Simulation summary

Task: estimate the GGA-PBE result for ordered Na0.25Li0.75F (Pm-3m).
Answer: max. Γ phonon freq. (computed cell) 456.4 cm⁻¹ and E_mix (ref. LiF and NaF, both Fm-3m) 70.93 meV atom⁻¹

Task: estimate the r²SCAN result for ordered CdTe0.5Se0.5 (P-4m2).
Answer: max. Γ phonon freq. (computed cell) 168.6 cm⁻¹ and E_mix (ref. CdTe and CdSe, both F-43m) 15.03 meV atom⁻¹

Task: estimate the GGA-PBE result for GaInB2N4 (Pm).
Answer: max. Γ phonon freq. (computed cell) 1093 cm⁻¹

Q: What does r²SCAN give for zinc-blende cadmium selenide?
A: The max. Γ phonon freq. (computed cell) is 179.2 cm⁻¹.

Q: What does PET-OMat-S (machine-learned potential) give for ReCrCaSrO6 (F-43m)?
A: The max. Γ phonon freq. (computed cell) is 862.0 cm⁻¹.

Task: estimate the GGA-PBE result for Li2Cs2BrCl3 (P-4m2).
Answer: max. Γ phonon freq. (computed cell) 371.2 cm⁻¹

Task: estimate the SevenNet-l3i5 (machine-learned potential) result for a sheet of Ge4SeS3.
Answer: max. Γ phonon freq. (computed cell) 269.0 cm⁻¹ and mixing enthalpy ΔH_mix with respect to GeSe and GeS in the same 2D structure 2.154 meV atom⁻¹

Task: estimate the r²SCAN result for TiZrSr2O6 (I4/m).
Answer: max. Γ phonon freq. (computed cell) 819.5 cm⁻¹